Calculations on MnNi4Zn5 [No. 123] with r2SCAN yield a relative change in magnetic moment per unit volumetric strain, (dM/M)/(dV/V) of 1.36 and an incompressibility K of 140 GPa.

With r2SCAN, we obtain for Fe3Rh2Ir3 [No. 47] a relative change in magnetic moment per unit volumetric strain, (dM/M)/(dV/V) of 0.77 and an incompressibility K of 254 GPa.

With r2SCAN+U, we obtain for Cu4MnCl6F [No. 216] a relative change in magnetic moment per unit volumetric strain, (dM/M)/(dV/V) of 0.28 and an incompressibility K of 46.6 GPa.

Calculations on Hf3Co2In3 [No. 189] with r2SCAN yield a relative change in magnetic moment per unit volumetric strain, (dM/M)/(dV/V) of 2.01 and an incompressibility K of 122 GPa.

With r2SCAN, we obtain for Ni3Pd5 [No. 65] a relative change in magnetic moment per unit volumetric strain, (dM/M)/(dV/V) of 0.33 and an incompressibility K of 188 GPa.

With r2SCAN, we obtain for Mn3Fe2 [P4132] a relative change in magnetic moment per unit volumetric strain, (dM/M)/(dV/V) of 1.03 and an incompressibility K of 85.4 GPa.

With r2SCAN, we obtain for La2RuCu3Sn4 [P-4m2] a relative change in magnetic moment per unit volumetric strain, (dM/M)/(dV/V) of 2.59 and an incompressibility K of 89.0 GPa.

With r2SCAN, we obtain for WCrB2 [No. 109] a relative change in magnetic moment per unit volumetric strain, (dM/M)/(dV/V) of 6.55 and an incompressibility K of 284 GPa.